Hf2ZrTiO8 (Pm)
functional: DFT-PBEsol
mean atomic volume: 11.0 Å³/atom

rock salt tin antimonide, uniaxial strain ∥ [111]: -2%
functional: MACE-MPA-0 (machine-learned potential)
E(ε) − E(0): 1.154 meV atom⁻¹
tension-positive uniaxial stress: -0.611 GPa